First-principles data

Calculations on K2SrF4 (Pbam) with r2SCAN shifted to the HSE06 gap yield an onset of direct absorption at 1 per μm of 8.18 eV, a calculated onset above band gap of 0.09 eV, an onset of direct absorption at 10 per μm of 9.10 eV, a direct absorption at 589 nm of 0.00 per μm and an efficiency of an ideal solar cell 0.5 μm thick by direct absorption of 0.0 %.